{"compound": "low-cristobalite SiO₂(101) (single-silanol coverage: 4.9 nm⁻²)", "system": "band of the O-H stretch of hydrogen-bonded OH bonded to Hf and Si (one mode per cell) at the reacting site before the step O-HfCl3* + HCOOH → O-HfCl2(O2CH)* + HCl (earlier: HfCl4 binds at O-H and loses Cl as HCl), cell area 1.6 nm²", "method": "PBEsol", "remark": "such values missed their lab check in r2SCAN+rVV10", "harmonic frequency ω [1/cm]": 3267}
{"compound": "Al₂O₃(0001) (α phase, bare surface)", "system": "band of the Al-O stretch of O bonded to three Al and Hf (mixed with the Hf-O stretch of O bonded to Al and Hf; symmetric Hf-O stretch of O bonded to three Al and Hf; one mode per cell) at the reacting site after the step HfCl3* → HfCl2* + Cl* (earlier: HfCl4 dissociates at its bond to Cl), cell area 1.4 nm²", "method": "r²SCAN+rVV10", "remark": "such values missed their lab check in r2SCAN+rVV10; other bonds also changed, which the equation doesn't show; the product may have lower forms", "harmonic frequency ω [1/cm]": 758}